We ran DFT (LDA) on a bilayer of GaSe-type GaInS2 (S-In-Ga-S from the bottom) on PtSe2 midway between AbC AbbA and AbC BccB stacking (stacking sequence read from the bottom up, capital letters denote anions, lattice-matched by strain) (remark: not checked against measurements) and found that its energy relative to AbC AbbA stacking is 22.58 meV per unit cell, its interlayer gap Δz between the interfacial atomic planes is 2.986 Å and its Δφ (electrostatic potential in vacuum, above minus below) is 404.0 mV.

We ran HSE06-D3(BJ) on r2SCAN+rVV10 geometries on a bilayer of GaSe-type GaInS2 (S-Ga-In-S from the bottom) on SnS2 in AbC BccB stacking (stacking sequence read from the bottom up, capital letters denote anions, lattice-matched by strain) (remark: not checked against measurements; sensitive to the layer spacing, which this method didn't relax) and found that its energy relative to AbC AbbA stacking is 2.19 meV per unit cell.

We ran r2SCAN+rVV10 on a parallel bilayer of GaSe-type InS on ZrSe2 in AbC CaaC stacking (stacking sequence read from the bottom up, capital letters denote anions, lattice-matched by strain) (remark: not checked against measurements) and found that its energy relative to AbC AbbA stacking is 81.27 meV per unit cell, its interlayer gap Δz between the interfacial atomic planes is 3.714 Å and its Δφ (electrostatic potential in vacuum, above minus below) is 76.4 mV.

When a parallel bilayer of GaSe-type AlS on HfS2 in AbC CaaC stacking (stacking sequence read from the bottom up, capital letters denote anions, lattice-matched by strain) is calculated with r2SCAN+rVV10 (remark: not checked against measurements), the energy relative to AbC AbbA stacking is 64.42 meV per unit cell, the interlayer gap Δz between the interfacial atomic planes is 3.693 Å and the Δφ (electrostatic potential in vacuum, above minus below) is 105.0 mV.

We ran r2SCAN+rVV10 on a bilayer of GaSe-type GaInSe2 (Se-In-Ga-Se from the bottom) on SnSe2 midway between AbC AbbA and AbC BccB stacking (stacking sequence read from the bottom up, capital letters denote anions, lattice-matched by strain) (remark: not checked against measurements) and found that its energy relative to AbC AbbA stacking is 16.18 meV per unit cell, its interlayer gap Δz between the interfacial atomic planes is 3.290 Å and its Δφ (electrostatic potential in vacuum, above minus below) is 309.0 mV.